{"formula": "vapor-phase ligand metathesis of SiH₂I₂ with TiCl₄ giving SiHClI₂ and TiHCl₃", "xc": "ωB97M-V//ωB97X-D3(BJ)", "remark": "not checked against measurements; part of the path wasn't followed, so the barrier may be higher", "singlet TS enthalpy at 298 K with respect to the isolated reactants [kJ/mol]": 110.6}
{"formula": "Mo(CO) adsorbed on Mo(110) precovered with 11.6 C per nm²", "case": "1.12 nm² cell", "xc": "rev-vdW-DF2", "remark": "the surface itself rearranges; the layer rearranges into a lower form than its reference; the layer has a lower arrangement that the search missed; the search may have missed a lower arrangement of the layer; may include a further rebuilding of the surface", "shortest Mo_ads–Mo_surf distance [angstrom]": 2.60, "shortest C–Mo bond length between adsorbate and surface [angstrom]": 2.24, "shortest O–Mo bond length between adsorbate and surface [angstrom]": 2.29, "internal Mo-C bond length of the adsorbate [angstrom]": 1.99, "internal C-O bond length of the adsorbate [angstrom]": 1.22}
{"formula": "amorphous gallium zinc oxide with an atomic Ga:Zn ratio of 1:1", "case": "Zn atom (bonded to 4 O; 2.86 Å from the defect) at an O vacancy holding two H (charge 0; as two H on metals; the missing O was bonded to 2 Ga and 1 Zn; nearest metals Ga at 1.7 Å, Ga at 2.0 Å, Zn at 2.4 Å, Zn at 3.0 Å and Zn at 3.3 Å)", "xc": "LAK on r2SCAN geometries", "remark": "such values missed their lab check; a learned potential made the glass", "⁶⁷Zn C_Q [MHz]": 23.0}
{"formula": "rutile SnO₂", "sg": "No. 136", "case": "complex formed by substitutional In on the Sn site and substitutional In on the Sn site (InSn–InSn), charge +1, spin 3/2, about C1 symmetry, nucleus: In with 6 O at 2.06 to 2.29 Å, part of the defect, 2.22 Å from the atom with the most spin", "xc": "DD-PBE0 on HSE06 geometries", "remark": "a lower, rearranged state exists; a state with opposed spins is lower; the ground state is unsure; the isotropic part lacks core polarization", "indium-115 isotropic HFC constant [MHz]": -39.1, "anisotropic ¹¹⁵In hyperfine interaction constant b (A∥ = a + 2b) [MHz]": -0.62}
{"formula": "clean AlAs(110)", "case": "reaction Mg (adatom) + Al (top layer) → Mg (top layer) + Al (adatom) (incorporation of an adatom), 1.36 nm² cell", "xc": "rev-vdW-DF2//r2SCAN+rVV10", "remark": "not checked against measurements", "reaction energy for incorporation (negative = exothermic) [eV]": -0.20}
{"formula": "Ni(PF₃)₄* → Ni(PF₃)₃* + PF₃* over NiAl(110) terminated by Al and Ni, H precoverage 11.0 nm⁻²", "case": "1.64 nm² cell", "xc": "RPBE//rev-vdW-DF2", "remark": "the reactant is unbound in this method, so this means little", "forward barrier Ea,fwd, referenced to the adsorbed reactant [eV]": 1.31}
{"formula": "gaseous MoH2(EtCp)(HCOO)", "xc": "ωB97M-V//ωB97X-D3(BJ)", "singlet–triplet gap (ET − ES) [kJ/mol]": 1.2}
{"formula": "reaction Ru(MeCp)2* + O* → Ru(cyclo[C(CH2)CHCHCHCH])(MeCp)* + OH* on Ru(0001)", "xc": "harmonic transition-state theory on optB88-vdW//rev-vdW-DF2", "remark": "the same calculation in rev-vdW-DF2 missed its lab check on barriers; an adsorbate's ring lies on the surface, and has nearly left its metal", "log10(k_rev/s⁻¹) at 300 °C, per site at unit coverages": -9.3}
{"formula": "ZnO(101̄0) (wurtzite), hydroxylated, with 3.0 terminal OH/nm², 3.0 bridging OH/nm² and 3.0 H₂O/nm²", "case": "surface O atom (bonded to H and Zn, and to Zr of the adsorbate; accepting an H bond from O; 0.1 Å above the adsorbate-free surface's top heavy atom) beside the adsorbed product of the step O-H* + Zr(NMe2)4 → O-Zr(NMe2)3* + HNMe2, coverage 0.75 per nm²", "xc": "r2SCAN+rVV10", "remark": "the product may have lower forms", "d_O-H [angstrom]": 0.97, "d_O-Zn [angstrom]": 1.96, "substrate–adsorbate bond distance d(O–Zr) [angstrom]": 2.23, "H···A contact length of the accepted hydrogen bond (D = O) [angstrom]": 1.97}
{"formula": "pristine tungsten (110) substrate", "case": "N atom (bonded to 2 C and Sn, and to W of the surface; one of 2 alike) of intact adsorbed Sn(NMe2)4, coverage 0.88 per nm²", "xc": "r2SCAN on r2SCAN+rVV10 geometries", "remark": "at best metastable, as a reacted form is lower", "Bader charge on N in the ground state [e]": -1.28, "final-state partial charge on N from Bader analysis, including the charge of the core hole [e]": -1.23, "increase in the adsorbate's Bader electron population with the core hole (an overestimate of the charge transfer)": 0.64}
{"formula": "amorphous indium zinc oxide with an atomic In:Zn ratio of 1:5", "case": "O atom (neighbours Zn at 1.98 Å (which has 4 O), Zn at 2.00 Å (4 O), In at 2.08 Å (5 O), In at 2.29 Å (6 O)), defect-free, quenched sample 5, 1 eV broadening, energy scale calibrated to ZnO's measured peak", "xc": "r2SCAN with half a core hole", "remark": "such values missed their lab check; a learned potential made the glass", "X-ray absorption onset E_onset at the O K edge (0.25 Mb criterion) [eV]": 531.49, "O K-edge XAS centroid (528–548 eV) [eV]": 538.57, "X-ray absorption peak energy Ep (O K edge, 1st of 2 peaks) [eV]": 533.7, "energy of the 2nd of 2 peaks in the O K-edge XANES [eV]": 537.5}
{"formula": "near-interface V_O in a ZrO₂/SiO₂/Si(001) heterostructure", "case": "1.7 Å into the amorphous SiO2 from interface 3, the second interface of SiO2 with ZrO2, at a site bonded to 2 Si", "xc": "HSE06", "remark": "one site in one model", "net spin magnetic moment in charge state +1 [μ_B]": 1, "shortest Si···Si separation across the vacancy, charge state +1 [angstrom]": 3.78, "peak single-atom spin from Hirshfeld population analysis, on Si, in the +1 charge state [μ_B]": 0.62}